DFT results

LDA run on (Zn, Zr)-codoped w-AlN with Zn on 4.17% and Zr on 4.17% of cation sites, no applied stress, one SQS realization with cell contents Al44Zn2Zr2N48 finished: longitudinal sound speed along c at open circuit = 10.17 km/s
LDA run on wurtzite AlN with 16.7% Ga on the cation sublattice, no applied stress, one SQS realization with cell contents Al40Ga8N48 finished: longitudinal sound speed along c at open circuit = 10.29 km/s
r²SCAN+rVV10 run on (Mg, Hf)-codoped w-AlN with Mg on 8.33% and Hf on 8.33% of cation sites, film orientation (0001), +1% biaxial strain, Al40Mg4Hf4N48 simulation cell, one quasi-random structure (remark: not checked against measurements) finished: longitudinal sound speed along c at open circuit = 8.96 km/s
LDA run on wurtzite Ga0.75Sc0.25N with 16.7% Al on the cation sublattice, no applied stress, one SQS realization with cell contents Ga28Sc12Al8N48 (remark: not checked against measurements) finished: longitudinal sound speed along c at open circuit = 7.56 km/s
LDA run on wurtzite GaN with 8.33% Gd on the cation sublattice, film orientation (0001), +3% biaxial strain, Ga44Gd4N48 simulation cell, one quasi-random structure (remark: not checked against measurements) finished: longitudinal sound speed along c at open circuit = 7.08 km/s
LDA run on wurtzite GaN with 41.7% Er on the cation sublattice, no applied stress, one SQS realization with cell contents Ga28Er20N48 (remark: not checked against measurements) finished: longitudinal sound speed along c at open circuit = 5.34 km/s
LDA run on wurtzite Al0.83Sc0.17N with Ga on 33.3% of the cation sites, stress-free, one quasi-random Al24Ga16Sc8N48 cell finished: longitudinal sound speed along c at open circuit = 8.63 km/s
LDA run on (Zn, Si)-codoped w-AlN with Zn on 12.5% and Si on 12.5% of cation sites, no applied stress, one SQS realization with cell contents Al36Zn6Si6N48 finished: longitudinal sound speed along c at open circuit = 10.31 km/s